r2SCAN meta-GGA run on open-framework Si (Si24), 600 K finished: lattice thermal conductivity κL in the a direction = 39 W/mK, lattice thermal conductivity κl in the b direction = 28 W/mK, c-axis lattice thermal conductivity = 15 W/mK
r2SCAN meta-GGA run on CsCr5Se8 (C2/m), at 300 K finished: median heat-carrier MFP = 23 nm, median velocity of the phonons responsible for heat conduction = 2.0 km/s, median τ of heat-carrying phonons = 12 ps
r2SCAN meta-GGA run on Ho2O2(SO4) (C2/c) finished: average volume per atom = 11.5 Å³ per atom
HSE06 hybrid DFT run on Na2ZnO2 (sodium zinc oxide) (P21/c) finished: high-frequency dielectric constant = 3.01, index of refraction = 1.74, double refraction = 0.031, reflectivity below the band gap = 0.072, electronic polarizability = 6.20 Å³ per formula unit